Calculated properties

At the DFT-PBEsol level, substitutional cobalt on the iron site (Co_Fe) in L21 AlFe2Ta (1 in every 16 substituted) shows a substitution energy of 0.16 eV.
At the r²SCAN+D3(BJ) level, substitutional aluminum on the silicon site (Al_Si) in rutile-type SiO2 (1 in every 8 substituted) (remark: doubtful: it includes the strain energy of another functional's geometry) shows a substitution energy of 1.09 eV.